First-principles data

When InGa2N3 [Cmc2_1] is calculated with DD-r²SCANH with spin-orbit coupling, the theoretical bandgap energy is 2.67 eV.
We ran HSE06+D3 on Li2Pb2S3 [C2/m] and found that its theoretical bandgap energy is 1.14 eV.
When Sc2Cl3 (scandium sesquichloride) [C2/m] is calculated with HSE06, the theoretical bandgap energy is 1.06 eV.
When ordered CdSe0.8S0.2 [P3m1] is calculated with G0W0 with spin-orbit coupling, the theoretical bandgap energy is 1.68 eV.
When La8BiSc7O24 [P-1] is calculated with HSE06, the theoretical bandgap energy is 4.11 eV.
We ran TASK on Mg2CdZn2Se5 [Imm2] and found that its theoretical bandgap energy is 3.02 eV.
We ran DD-r²SCANH with spin-orbit coupling on zinc gallate spinel and found that its theoretical bandgap energy is 5.58 eV.
When TlCl2 [I4_1/a] is calculated with evGW0, the theoretical bandgap energy is 4.44 eV.
When NaLaOsH6 [F-43m] is calculated with evGW0, the theoretical bandgap energy is 4.62 eV.
When Ag2ZnGeTe3Se [Cm] is calculated with HSE06, the theoretical bandgap energy is 0.40 eV.
When FeGa15Si16O48 [P31m] is calculated with HSE06, the theoretical bandgap energy is 2.80 eV.
When Sc2O3 (scandia) [R-3c] is calculated with HSE06, the theoretical bandgap energy is 6.04 eV. Measurements on Sc2O3 (Ia-3) find a band gap of 6.0 eV (approximate).
When Y4AlSe3 [Pm-3m] is calculated with r²SCAN, the theoretical bandgap energy is 0.00 eV.
We ran vdW-DF3-opt2 on Bi2Sb2S3 [R-3m] and found that its theoretical bandgap energy is 0.00 eV.
When Cu2BeGeS4 [I-4] is calculated with DD-r²SCANH with spin-orbit coupling, the theoretical bandgap energy is 2.17 eV.
When Sr16Ni15IrO48 [P-1] is calculated with r²SCAN+U, the theoretical bandgap energy is 0.55 eV.